{"formula": "orthorhombic Mg4La2PtPd", "sg": "Amm2", "case": "barium on the lanthanum site (Ba_La) (next to 10 Mg and 3 Pd), sublattice concentration 1/6", "xc": "HSE", "substitutional energy [eV]": 0.74}
{"formula": "rhombohedral TaRe3S4Te4", "sg": "R3m", "case": "vanadium on the tantalum site, sublattice concentration 1/4", "xc": "MS-PBEl", "remark": "doubtful: it includes the strain energy of another functional's geometry", "substitutional energy [eV]": -0.05}
{"formula": "CdP2", "sg": "Pna21", "case": "Ir substituting for Cd, 1 in 16", "xc": "GGA-PBEsol", "substitutional energy [eV]": 1.02}
{"formula": "cubic ZrCuGa", "sg": "F-43m", "case": "scandium on the zirconium site (Sc_Zr), sublattice concentration 1/8", "xc": "r²SCAN-L", "remark": "doubtful: it includes the strain energy of another functional's geometry", "substitutional energy [eV]": 0.22}
{"formula": "rhombohedral Al4Zr2C5", "sg": "R-3m", "case": "gold on the zirconium site (Au_Zr), sublattice concentration 1/8", "xc": "r²SCAN", "substitutional energy [eV]": 7.16}
{"formula": "trigonal Sc3AsS2", "sg": "P-3m1", "case": "silicon on the arsenic site (Si_As), sublattice concentration 1/4", "xc": "PET-OMat-S (machine-learned potential)", "substitutional energy [eV]": 1.31}
{"formula": "cubic Ca4Ir", "sg": "Pm-3m", "case": "iron on the iridium site (Fe_Ir), sublattice concentration 1/8", "xc": "GGA-PBEsol", "remark": "doubtful", "substitutional energy [eV]": 2.22}
{"formula": "C40 CrSi2", "case": "magnesium on the silicon site (Mg_Si), sublattice concentration 1/18", "xc": "r²SCAN+rVV10", "substitutional energy [eV]": 1.64}
{"formula": "orthorhombic SrCaAg3", "sg": "Cmcm", "case": "cadmium on the calcium site (Cd_Ca), sublattice concentration 1/6", "xc": "r²SCAN", "substitutional energy [eV]": 0.53}
{"formula": "orthorhombic ZrNbO4F", "sg": "P2221", "case": "lanthanum on the zirconium site (La_Zr), sublattice concentration 1/4", "xc": "r²SCAN", "substitutional energy [eV]": 2.54}
{"formula": "monoclinic Cd3SbClI2", "sg": "Pm", "case": "tellurium on the iodine site (Te_I) (2-fold site), sublattice concentration 1/8", "xc": "GGA-PBEsol", "remark": "doubtful", "substitutional energy [eV]": 1.49}
{"formula": "Ru3Al2B2", "sg": "Cmmm", "case": "Si substituting for Al, 1 in 10", "xc": "GGA-PBEsol", "substitutional energy [eV]": 0.33}
{"formula": "tetragonal Cs2Ca2PAs", "sg": "P4mm", "case": "sodium on the calcium site (Na_Ca), sublattice concentration 1/8", "xc": "optB88-vdW", "remark": "doubtful: it includes the strain energy of another functional's geometry", "substitutional energy [eV]": 2.09}
{"formula": "cubic Al", "sg": "P4132", "case": "substitutional zinc atom (Zn_Al) (site 1 of 2), sublattice concentration 1/40", "xc": "GGA-PBEsol", "substitutional energy [eV]": 0.09}
{"formula": "orthorhombic antiperovskite Ba3SiO", "case": "sulfur on the oxygen site (S_O), sublattice concentration 1/8", "xc": "r²SCAN", "remark": "doubtful", "substitutional energy [eV]": 1.62}
{"formula": "Hf2PdSb3", "sg": "P-4m2", "case": "Pt substituting for Pd, 1 in 4", "xc": "r²SCAN", "substitutional energy [eV]": -0.25}
{"formula": "monoclinic Ta5Mo3", "sg": "C2/m", "case": "niobium on the tantalum site (Nb_Ta) (site 3 of 3), sublattice concentration 1/15", "xc": "GGA-PBEsol", "substitutional energy [eV]": 0.07}
{"formula": "chalcopyrite ZnGeAs2", "case": "gallium on the germanium site (Ga_Ge), sublattice concentration 1/10", "xc": "rev-vdW-DF2", "remark": "doubtful: it includes the strain energy of another functional's geometry", "substitutional energy [eV]": -0.31}
{"formula": "trigonal HfSnS3Te", "sg": "P3m1", "case": "phosphorus on the sulfur site (P_S) (site 1 of 3), sublattice concentration 1/12", "xc": "r²SCAN+D3(BJ)", "substitutional energy [eV]": 2.44}
{"formula": "rhombohedral Sr4IrO6", "sg": "R-3c", "case": "selenium on the oxygen site (Se_O), sublattice concentration 1/24", "xc": "r²SCAN+D3(BJ)-ATM", "remark": "doubtful: it includes the strain energy of another functional's geometry", "substitutional energy [eV]": 3.15}
{"formula": "cubic RuCoGaGe", "sg": "F-43m", "case": "mercury on the gallium site (Hg_Ga), sublattice concentration 1/8", "xc": "GGA-PBEsol", "substitutional energy [eV]": 2.00}
{"formula": "monoclinic TaZn2Al5", "sg": "C2/m", "case": "hafnium on the tantalum site (Hf_Ta), sublattice concentration 1/4", "xc": "HSE", "remark": "doubtful: it includes the strain energy of another functional's geometry", "substitutional energy [eV]": -0.46}
{"formula": "In5As2Sb3", "sg": "Cm", "case": "Se substituting for Sb (site 2 of 3), 1 in 9", "xc": "vdW-DF2", "remark": "doubtful: it includes the strain energy of another functional's geometry", "substitutional energy [eV]": -0.80}
{"formula": "half-Heusler MgNiSb", "sg": "F-43m", "case": "silver on the magnesium site (Ag_Mg), sublattice concentration 1/8", "xc": "PET-OMAD-S (machine-learned potential)", "substitutional energy [eV]": 1.26}
{"formula": "monoclinic In2Ge2O7", "case": "silicon on the germanium site (Si_Ge), sublattice concentration 1/6", "xc": "r²SCAN", "substitutional energy [eV]": -3.63}
{"formula": "monoclinic Zr6C5O", "sg": "C2/m", "case": "nitrogen on the carbon site (N_C) (site 1 of 3), sublattice concentration 1/20", "xc": "r²SCAN", "substitutional energy [eV]": -1.84}
{"formula": "trigonal Hf6NiTe2", "sg": "P31m", "case": "selenium on the tellurium site (Se_Te), sublattice concentration 1/6", "xc": "HSE", "substitutional energy [eV]": -0.44}
{"formula": "triclinic CaAsSe3", "sg": "P1", "case": "silicon on the arsenic site (Si_As) (site 1 of 2), sublattice concentration 1/6", "xc": "GGA-PBEsol", "substitutional energy [eV]": 0.40}
{"formula": "triclinic MgP2H10O10", "sg": "P-1", "case": "germanium on the phosphorus site (Ge_P), sublattice concentration 1/4", "xc": "HSE06+D3(BJ)", "remark": "doubtful: it includes the strain energy of another functional's geometry", "substitutional energy [eV]": 4.20}
{"formula": "orthorhombic Cd2Hg3S3Se2", "sg": "Imm2", "case": "arsenic on the selenium site (As_Se) (site 2 of 2), sublattice concentration 1/6", "xc": "DFT-LDA", "remark": "doubtful: it includes the strain energy of another functional's geometry", "substitutional energy [eV]": 1.57}
{"formula": "Ti5Ni3", "sg": "P4/mmm", "case": "Sc substituting for Ti (14-fold site), 1 in 20", "xc": "r²SCAN+rVV10", "substitutional energy [eV]": 0.32}
{"formula": "tetragonal Ru2Al3", "sg": "I4/mmm", "case": "lead on the ruthenium site (Pb_Ru), sublattice concentration 1/18", "xc": "HSE", "remark": "doubtful: it includes the strain energy of another functional's geometry", "substitutional energy [eV]": 3.89}